Compound	Symmetry	System	Functional	Remark	Result
TiMo2	Cmmm	-	HSE06	-	bulk elastic modulus 217 GPa
PdAl<sub>2</sub>	Fm-3m, #225	+2.4% biaxial strain parallel to (001)	PET-MAD-S 1.6 (machine-learned potential)	-	strain energy per atom 7.733 meV per atom; mean in-plane stress σ<sub>∥</sub> (positive = tensile) 3.062 GPa
InAl<sub>4</sub>AsSb<sub>4</sub>	R3m, #160	-	r2SCANh	-	V/N 29.0 Å³/atom
Li<sub>2</sub>BaCaSb<sub>2</sub>	P-3m1, #164	-	PBEsol	-	V/N 27.1 Å³/atom
Pt<sub>2</sub>AuZn<sub>3</sub>	P4/mmm, #123	pressure: 3 GPa	HISS	-	density of electronic states g(E) within roughly 0.2 eV on either side of the Fermi level 0.188 states/eV per atom
InPOS<sub>3</sub>	P1, #1	in the GaPOS<sub>3</sub> lattice	B3PW91	-	theoretical bandgap energy 3.92 eV
PbGe<sub>3</sub>	Cmcm, #63	-	PBEsol	without LO-TO splitting	highest optical phonon frequency at Γ 256 cm-1
LaBiGa<sub>2</sub>O<sub>6</sub>	R3, #146	-	PBEsol	without LO-TO splitting	highest optical phonon frequency at Γ 685 cm-1
TiAg	Pmma, #51	+1.2% biaxial strain parallel to (010)	r2SCAN	-	longest Ag bond length in the first coordination shell 2.944 angstrom; (010) out-of-plane strain -1.302 %
VAl	Cmmm	-	vdW-DF-cx	-	V/N 14.1 Å³/atom
LiNiP	P4/nmm, #129	-	PET-OMat-S (machine-learned potential)	-	V/N 13.5 Å³/atom
double perovskite Ba<sub>2</sub>MgMoO<sub>6</sub>	-	-	HSE06	-	formation energy per atom -2.72 eV/atom